Calculated properties

* the reaction CH2NH* → CHNH* + H* on Cu(111): r2SCAN+rVV10//rev-vdW-DF2 (remark: the same calculation in rev-vdW-DF2 missed its lab check) activation energy from the adsorbed reactant 1.02 eV, energy of the activated complex relative to the reactant in the gas phase 0.10 eV